First-principles data

Si$_2$N$_2$O (disilicon dinitride oxide) (space group Cmc2$_1$, no. 36), defect pair of Si-site B and Si-site B, charge -1, spin 1/2, about C1 symmetry, nucleus: B with 1 O at 1.47 Å and 3 N at 1.55 to 1.69 Å, part of the defect, 1.69 Å from the atom with the most spin by HSE (remark: in a test radical the isotropic part was over 25% off the all-electron value) -> smallest-magnitude principal value of the ¹¹B hyperfine tensor -12.3 MHz, boron-11 HFC principal value (second largest in magnitude) -17.9 MHz, largest-magnitude principal value of the ¹¹B hyperfine tensor -19.0 MHz, core-polarization correction to the ¹¹B Fermi-contact hyperfine coupling 1.90 MHz
cubic boron nitride, defect pair of N-site O and a N vacancy defect, charge +1, spin 1/2, about Cs symmetry, nucleus: B with 4 N at 1.54 to 1.57 Å, 3.92 Å from the atom with the most spin, mean of 2 alike by HSE (remark: this charge is never the stable one; in a test radical the isotropic part was over 25% off the all-electron value) -> smallest-magnitude principal value of the ¹¹B hyperfine tensor 5.15 MHz, boron-11 HFC principal value (second largest in magnitude) 5.52 MHz, largest-magnitude principal value of the ¹¹B hyperfine tensor 9.31 MHz, core-polarization correction to the ¹¹B Fermi-contact hyperfine coupling -1.00 MHz
wurtzite AlN (space group P63mc), B on Al's site next to Mg on Al's site, charge +1, spin 1, about Cs symmetry, nucleus: B with 3 N at 1.48 to 1.53 Å, part of the defect, 2.76 Å from the atom with the most spin by HSE (remark: in a test radical the isotropic part was over 25% off the all-electron value) -> smallest-magnitude principal value of the ¹¹B hyperfine tensor 0.04 MHz, boron-11 HFC principal value (second largest in magnitude) -0.39 MHz, largest-magnitude principal value of the ¹¹B hyperfine tensor 0.68 MHz, core-polarization correction to the ¹¹B Fermi-contact hyperfine coupling 0.41 MHz